RPBE//rev-vdW-DF2 predicts that the reaction Si2H6* → SiH3SiH2* + H* on Ni/Si-terminated NiSi(111) precovered with 1.7 CH2CHCH2 per nm² (1.16 nm² cell) (remark: an adsorbed state may be short-lived; it may split as it lands; the reactant is unbound in this method, so this means little) has a reaction barrier measured from the adsorbed reactant of 0.14 eV.

HSE06 gives the complex formed by a vacant N site and substitutional Ca on the Al site in w-aluminum nitride (charge -1, spin 1/2, about C1 symmetry, nucleus: Al with 3 N at 1.88 to 1.92 Å, with the most spin) an aluminum-27 nuclear quadrupole coupling eQV_zz/h of 4.38 MHz, a η of 0.22, a spin density integrated over the atom's Voronoi cell of 0.268 electrons, a s-projected spin magnetization within the atom's PAW sphere of 0.041 electrons, a local p-channel spin population (PAW-sphere projection) of 0.065 electrons and a N$_{d}$↑ − N$_{d}$↓ in the atom's PAW sphere of 0.006 electrons.

HSE06 ΔSCF on r²SCAN+rVV10 geometries gives an O atom (bonded to Ru, and to La of the surface; one of 3 alike) of intact adsorbed RuO4 on bare hexagonal La2O3(0001) (coverage 0.83 per nm²) (remark: not checked against measurements; a little less sure, as it converged slowly) a ΔBE(O 1s) vs. O bonded to Ru in RuO$_{4}$(g) of -3.93 eV.

r²SCAN-D4//rev-vdW-DF2 predicts that solid Ga(C5H7O3)3 (C5H7O3 has SMILES COC(=O)C=C(C)[O-]) (molecular crystal, sp. gr. P$\bar{1}$, Z(primitive) = 2, assumed isotypic with the Al analogue) (remark: the same calculation in rev-vdW-DF2 missed its lab check on differences between like compounds) has a ΔH$_{subl}$ at T = 298 K of 130.9 kJ/mol.

harmonic transition-state theory on rev-vdW-DF2 gives the reaction Pt(CH3)2(CO)2* → Pt(CH3)(CO)2* + CH3* on Si-terminated PtSi(011) (axes b < a < c) precovered with 5.7 Cl per nm² (periodic surface cell of 1.58 square nanometres) (remark: this method missed its lab check on clean surfaces' barriers; the surface itself rearranges; may be too fast, as any rise to the separated fragments isn't counted) a log10 k$_{fwd}$ (s⁻¹) at 200 °C of -7.7, a log10 k$_{fwd}$ (s⁻¹) at 300 °C of -4.4 and a log10 k$_{fwd}$ (s⁻¹) at 400 °C of -2.0.

ωB97X-D3(BJ) gives the homogeneous gas reaction in which Ru(CH$_{2}$CHCH$_{2}$)$_{2}$ oxidatively adds CH$_{4}$ to afford RuH(CH$_{2}$CHCH$_{2}$)$_{2}$(CH$_{3}$) (remark: a species has a lower, rearranged form) a molar reaction entropy Δ$_{r}$S at T = 298 K and p = 1 bar of -149.2 J/(mol K) and a ΔZPE of reaction of 6.3 kJ/mol.

rev-vdW-DF2 predicts that the band of the O-H stretch of hydrogen-bonded OH bonded to two Al and Ti (the higher in wavenumber of 2 such; one mode per cell) at the reacting site after the step O-SiMe3* + TiCl4 → O-TiCl3* + SiMe3Cl (earlier: SiMe3(NMe2) binds at O-H and loses NMe2 as HNMe2) on hydroxylated alpha-Al$_{2}$O$_{3}$ (0001) carrying 15.3 × 10¹⁴ bridging OH/cm² (slab model with a cell area of 1.4 nm²) (remark: such values missed their lab check in r2SCAN+rVV10; the product may have lower forms) has a harmonic vibrational wavenumber ν̃ of 3329 cm⁻¹.

rev-vdW-DF2 predicts that the reaction Ru(acac)2(CO)2* → Ru(CH3C(O)CHC(CH2)O)(acac)(CO)2* + H* on Ru(10-15) precovered with 8.9 H per nm² (1.69 nm² cell, acac: acetylacetonate) (remark: this method missed its lab check on clean surfaces' barriers; it binds differently on the clean surface) has a difference in gas-referenced transition-state energy between the covered and clean surfaces (covered − clean) of 1.16 eV.

rev-vdW-DF2//r²SCAN+rVV10 predicts that the reaction Mg-O-H* + GaMe3 → Mg-O-GaMe2* + CH4 (next cycle's ligand exchange; following O-H* + MgCp2 → O-Mg(C5H5)* + CpH and then O-Mg(C5H5)* + H2O → O-Mg(OH)* + CpH; the grafted Mg is bonded to two O and one OH of the surface) on low-cristobalite SiO$_{2}$(101) carrying 4.9 single (Q³) SiOH groups per 100 Å² (computational cell spanning 1.63 nm^2) (remark: not checked against measurements; the starting surface has a lower form) has a binding energy of the reactant to the surface (negative if bound) of -1.05 eV, an energy of the separated products relative to the separated reactants of -1.18 eV, a pre-desorption reaction energy E$_{rxn}$ (vs. separated reactants) of -1.25 eV and an energy of desorption of the volatile reaction product of 0.08 eV.

r2SCAN predicts that interstitial B at the (211) twin boundary in C11b WSi$_{2}$ (lowest-energy interstitial site, one solute atom per 0.85 nm²) (remark: not checked against measurements) has a segregation energy referenced to an interstitial site in bulk WSi$_{2}$ (negative values favor segregation) of -1.71 eV.

r2SCAN gives the recoil ejection of AlF from the surface of pristine Al(111) after an uptake of 10.9 F atoms nm⁻² (kick along the outward normal to the group AlF as a whole with ligands that it shared with its neighbours, which has 6 Al-Al and 1 F-Al bonds to the surface and whose Al lies 4.28 Å below the highest atom, 0.83 nm² cell at 0 K) (remark: this method missed its lab check on differences between elements' cohesive energies) an energy cost of removing a neutral AlF group with both fragment and surface held rigid of 4.59 eV.

harmonic transition-state theory on r²SCAN+rVV10//rev-vdW-DF2 gives the CHCHCHCHCH* + O* → CHCHCHCHC* + OH* step on the (111) surface of Pt (remark: the same calculation in rev-vdW-DF2 missed its lab check on barriers) a log10(k$_{f}$/s⁻¹) at 200 °C, per site at unit coverages of -0.6, a log10(k$_{f}$/s⁻¹) at 300 °C, per site at unit coverages of 1.9, a log10(k$_{f}$/s⁻¹) at 400 °C, per site at unit coverages of 3.6 and a log10 k$_{b}$ (s⁻¹ per site, unit coverages) at 300 °C of 0.5.

HSE06 predicts that the complex formed by substitutional Ta on the Hf site and substitutional Sr on the Hf site in monoclinic hafnium oxide (charge 0, spin 1/2, about C1 symmetry, nucleus: O with 1 O at 2.08 Å and 4 Hf at 2.19 to 2.46 Å, 2.08 Å from the atom with the most spin) has a local p-channel spin population (PAW-sphere projection) of 0.362 electrons.

r2SCAN gives the 11 O atoms (those within 4 Å of the defect) at interstitial H (charge -1; as H on metal; nearest metals In at 1.8 Å, In at 1.9 Å, Zn at 2.9 Å, In at 3.0 Å and In at 3.2 Å) in amorphous InZnO_x (In/Zn = 2/1) (remark: not checked against measurements; a learned potential made the glass; usually not the lowest form at this charge; without the cell's charged background, about 0.2 eV higher per unit of positive charge) a site-averaged initial-state O 1s CLBE shift relative to the same sites without the defect of -0.05 eV.

r2SCAN predicts that an O atom (bonded to 1 Ga and 2 Zn; 3.54 Å from the defect) at an O vacancy (charge 0; the missing O was bonded to 1 Ga and 2 Zn; nearest metals Zn at 1.6 Å, Zn at 1.6 Å, Ga at 1.6 Å, Zn at 3.2 Å and Zn at 3.4 Å) in amorphous GaZnO_x (Ga/Zn = 1/5) (remark: such values missed their lab check; a learned potential made the glass) has a NQCC C_Q for ¹⁷O of 4.23 MHz and a quadrupole asymmetry parameter η of 0.23.

PBEsol on r²SCAN geometries predicts that Fe diffusing by the vacancy mechanism in cubic nickel disilicide in Fm$\bar{3}$m, cubic (Ni-site substitutional–vacancy pair, vacancy also on the Ni site) (remark: the same calculation in r2SCAN missed its lab check) has an activation energy of diffusion at a fixed vacancy concentration of 4.49 eV.

r2SCAN predicts that Be in P63/mmc (in tension along [0001], other stresses relaxed) has an ε$_{trans}$ (⊥ load, ⊥ [2$\bar{1}$$\bar{1}$0]) at ε$_{axial}$ = +15% of -1.2 %, an ε$_{trans}$ (⊥ load, ⊥ [2$\bar{1}$$\bar{1}$0]) at ε$_{axial}$ = +17.5% of -1.6 %, an ε$_{trans}$ (⊥ load, ⊥ [2$\bar{1}$$\bar{1}$0]) at ε$_{axial}$ = +20% of -1.9 %, an ε$_{trans}$ (⊥ load, ⊥ [2$\bar{1}$$\bar{1}$0]) at ε$_{axial}$ = +22.5% of -2.1 % and an ε$_{trans}$ (⊥ load, ⊥ [2$\bar{1}$$\bar{1}$0]) at ε$_{axial}$ = +25% of -2.3 %.

r2SCAN predicts that the (0001) surface of hexagonal beryllium oxide in P6$_{3}$mc, hexagonal (top O atom of the O-terminated face of a 21.9 Å wurtzite slab with an Be-terminated back face, cut between layers spaced 1.65 Å, relaxed in a 1×1 supercell) (remark: may depend on the slab's thickness) has a vertical shift from the bulk lattice site (positive towards the vacuum) of -0.09 angstrom, a lateral displacement relative to the bulk-terminated position of 0.00 angstrom, a net Bader charge of -1.44 e, a shortest O-Be interatomic distance of 1.588 angstrom and a magnetic moment on the atom of 0.29 Bohr magnetons.

r2SCAN gives trigonal silicon nitride in P31c, trigonal (α-Si$_{3}$N$_{4}$-type, uniaxial tension along [10$\bar{1}$0], other stresses relaxed) an elastic strain energy per atom under a tensile strain of 1% of 1.2 meV atom⁻¹, an elastic strain energy per atom under a tensile strain of 2.5% of 7.5 meV atom⁻¹, an elastic strain energy per atom under a tensile strain of 5% of 29.8 meV atom⁻¹, an elastic strain energy per atom under a tensile strain of 7.5% of 66.7 meV atom⁻¹, an elastic strain energy per atom under a tensile strain of 10% of 117.4 meV atom⁻¹ and an elastic strain energy per atom under a tensile strain of 12.5% of 180.7 meV atom⁻¹.

PBE0-D3(BJ)/SMD//B3LYP-D4 with no outer waters and a literature proton hydration energy gives the conversion of aqueous [Sn(NH$_{3}$)(H$_{2}$O)$_{4}$]²⁺ to [Sn(NH$_{3}$)(OH)(H$_{2}$O)$_{2}$]⁺ and H⁺ accompanied by loss of one H$_{2}$O (remark: the same calculation in ωB97M-V/SMD missed its lab check; the method's mean absolute error on like measurements is 4.1 log units) a pK_a at 25 °C of -0.2.

r2SCAN gives wurtzite BeO doped with 25% Zn on the cation sites (0 GPa, one Be$_{36}$Zn$_{12}$O$_{48}$ quasirandom supercell, spatially uniform +P to −P switching through P6_3/mmc) a spontaneous polarisation along c, taken as half the switched charge of 111.2 μC cm⁻².

HSE06 predicts that one N atom replacing one O atom in amorphous Ga-Zn oxide (Ga:Zn atomic ratio 1:2) (mean value over the sites) (remark: a learned potential made the glass; not checked against measurements, and a related check on crystals missed; a single hole may be bound too weakly) has an effective correlation energy U_eff of 0.25 eV.

optB88-vdW//rev-vdW-DF2 predicts that the reaction AlCpI2* → AlI2* + (Cp)* on Al-terminated Ni2Al3(10-11) (remark: this method puts whole depositions too far uphill; an adsorbate's ring lies on the surface, and has nearly left its metal) has a reaction energy for separately adsorbed reactants and products of -0.31 eV.

rev-vdW-DF2 gives an ordered monolayer of the aminosilane C14H16F17NSi (O-H* + R-SiMe2(NMe2) → O-SiMe2R* + HNMe2, R = 1H,1H,2H,2H-perfluorodecyl) on 4H-SiC(0001), with one OH on each top Si atom (3.05 molecules per nm², 1 per cell) (remark: this kind of calculation missed its lab check; on the hexagonally stacked one of this polytype's two terraces; the reference surface relaxed to a lower form) a monolayer thickness d between the uppermost atoms of the uncoated substrate and of the molecules, neglecting H of 14.1 angstrom.

HSE06 predicts that N on O's site with added H near the interface of amorphous Al2O3 on β-Ga2O3(-201) (at a depth of 1.1 Å inside the β-Ga$_{2}$O$_{3}$, measured from interface 1) (remark: one site in one model) has a total spin magnetic moment (q = 0) of 0.00 Bohr magnetons.

r2SCAN predicts that NaCl in Fm-3m (in tension along [110], other stresses relaxed) (remark: past the first instability in r2SCAN) has a lateral strain in the [001] direction at 28.7% elongation of -4.7 %, a lateral strain in the [001] direction at 30% elongation of -4.9 %, a lateral strain in the [001] direction at 32.5% elongation of -5.3 %, a lateral strain in the [001] direction at 35% elongation of -5.5 % and a lateral strain in the [001] direction at 37.5% elongation of -5.9 %.

RPBE on r²SCAN geometries predicts that an added Bi atom in a-TaB$_{2}$ (relaxation started from the biggest holes in the network, averaged over sites) (remark: not checked against measurements; a learned potential made the glass) has a solution energy relative to bulk Bi of 4.86 eV.

HSE06 on r²SCAN geometries predicts that an H atom (neighbours Zn at 1.69 Å (which has 4 O), Zn at 1.91 Å (4 O), Zn at 2.00 Å (4 O); nearest O at 2.58 and 2.59 Å) at interstitial H (charge -1; as H on metal; nearest metals Zn at 1.7 Å, Zn at 1.9 Å, Zn at 2.0 Å, Zn at 3.1 Å and Zn at 3.4 Å) in amorphous In-Ga-Zn-O (In:Ga:Zn = 1:3:6) (remark: such values missed their lab check, which had only other elements; a learned potential made the glass; usually not the lowest form at this charge; includes a lasting rearrangement of the glass) has a ²H quadrupole coupling constant C_Q of -0.040 MHz and a quadrupole asymmetry parameter η of 0.84.

r²SCAN with semicore states predicts that an O atom (bonded to 2 In, 1 Ga and 1 Zn at 1.91 to 2.32 Å) in amorphous In-Ga-Zn-O (In:Ga:Zn = 10:1:1) (pristine structure from quench run 7) (remark: such values missed their lab check; a learned potential made the glass) has a NQCC C_Q for ¹⁷O of -2.46 MHz.

harmonic transition-state theory on r²SCAN+rVV10//rev-vdW-DF2 predicts that the reaction Ti(N(CH3)2)2(Cp)* → Ti(N(CH3)2)2* + (Cp)* on Si/Ti-terminated C54-TiSi2(131) (axes a < b < c) (remark: the same calculation in rev-vdW-DF2 missed its lab check on barriers) has a log10 k$_{fwd}$ (s⁻¹) at 200 °C of -6.9, a log10 k$_{fwd}$ (s⁻¹) at 300 °C of -3.3, a log10 k$_{fwd}$ (s⁻¹) at 400 °C of -0.8 and a log10 k$_{b}$ (s⁻¹ per site, unit coverages) at 300 °C of -11.3.

r²SCAN+rVV10 gives polar orthorhombic (Pca21) HfO$_{2}$ with Sc on 12.5% of the cation sites and W on 6.25% of the cation sites (fully relaxed, one Hf$_{26}$Sc$_{4}$W$_{2}$O$_{64}$ SQS, uniform shift-across (SA) switching path through Pbcm, O passing through the cation planes) (remark: this method missed its lab check; real films switch at far lower fields) a homogeneous-switching coercive field from the path's steepest slope, forward of 19.2 MV/cm and an intrinsic coercive field from the maximum slope of the switching path, backward of 20.4 MV/cm.

harmonic transition-state theory on RPBE//rev-vdW-DF2 predicts that the reaction SiH3CH3* → CH3* + SiH3* on Si-terminated NbSi2(10-12) precovered with 3.9 N(CH3)2 per nm² (1.53 nm² cell) (remark: an adsorbed state may be short-lived; the surface itself rearranges; the layer rearranges into a higher form than its reference, and a lower one may exist; the reactant is unbound in this method, so this means little) has a log10 k$_{fwd}$ (s⁻¹) at 200 °C of -20.7, a log10 k$_{fwd}$ (s⁻¹) at 300 °C of -15.3 and a log10 k$_{fwd}$ (s⁻¹) at 400 °C of -11.6.